{"compound": "CeNI", "system": "sheet", "method": "DFT-PBEsol", "average in-plane Young's modulus of the sheet [N/m]": 117.1}